Computed values

We ran r2SCAN+rVV10 on an adsorbed manganese cluster of 4 atoms on clean MgO(100) (most favorable stacked or standing-up configuration) and found that its minimum Mn–Mn distance within the cluster is 2.55 Å, its closest contact with a surface O atom is 2.03 Å, its overall charge state of the cluster from Bader charge analysis is -0.05 e, its Hirshfeld net spin population N↑ − N↓ of the cluster is 7.8 μB and its E_adh (vs. isolated cluster at its as-adsorbed geometry, positive if bound) is 3.06 eV.
When a 6-atom Mn cluster on α-cristobalite SiO2(101) with 2.4 OSiMe3 and 2.4 OH per nm² (lowest heaped or upright form) is calculated with r2SCAN+rVV10 (remark: may include a change of the surface itself; an atom lies within the surface; its magnetic state differs between methods), the minimum Mn–Mn distance within the cluster is 2.57 Å, the closest contact with a surface O atom is 2.17 Å, the overall charge state of the cluster from Bader charge analysis is 0.45 e, the Hirshfeld net spin population N↑ − N↓ of the cluster is 25.7 μB and the E_adh (vs. isolated cluster at its as-adsorbed geometry, positive if bound) is 1.16 eV.